| crystal | symmetry | case | method | remark | result |
|---|---|---|---|---|---|
| Ge5Sn | P21/m, No. 11 | +1% biaxial strain in the (001) plane | r2SCAN meta-GGA | - | DOS within ~0.4 eV of E_F 0.051 states/eV per atom; strain energy E_s 1.836 meV atom⁻¹; average in-plane stress (tensile positive) 1.358 GPa |
| Bi3KMg4 | R-3m, No. 166 | - | MACE-MPA-0 (machine-learned potential) | - | Voigt–Reuss–Hill shear modulus 10.69 GPa; VRH Young's modulus 27.31 GPa; C11 42.13 GPa; C12 19.40 GPa; C13 10.00 GPa; C33 28.12 GPa |
| monoclinic CdO3Si | - | -1% uniaxial strain along [010] | DFT (PBEsol) | - | distance from O to its farthest first-shell neighbor 1.667 Å; mean transverse strain ε_trans 0.361 % |
| Mo2V2C3 | R3m | - | DFT (PBEsol) | - | ΔH_f -0.3 eV/atom |
| CoGeIrSi3 | R3m, No. 160 | - | MACE-MPA-0 (machine-learned potential) | - | Voigt–Reuss–Hill shear modulus 34.43 GPa; VRH Young's modulus 96.69 GPa; C11 208.7 GPa; C12 141.9 GPa; C13 149.9 GPa; C33 215.3 GPa |
| BrCa2CrO3 | P4/nmm, No. 129 | - | rVV10 | not the ground state | hole eff. mass (directional harmonic avg.) 2.794 m0; Voigt–Reuss–Hill shear modulus 38.38 GPa; VRH Young's modulus 94.28 GPa; C11 178.7 GPa; C12 57.73 GPa; C13 27.91 GPa |
| Fe6Ga2N | P4/mmm, No. 123 | - | r2SCAN meta-GGA | doubtful | ΔH_f -0.1 eV/atom |
| Hf4MoTi | Amm2, No. 38 | - | PET-OMat-S (machine-learned potential) | - | Voigt–Reuss–Hill shear modulus 42.30 GPa; VRH Young's modulus 112.1 GPa; Poisson's ratio ν_H in the Hill approximation 0.325; longitudinal wave velocity of the polycrystalline aggregate 3.744 km/s; transverse sound velocity v_t of the polycrystalline aggregate 1.905 km/s; Debye temperature (elastic) 232.7 K |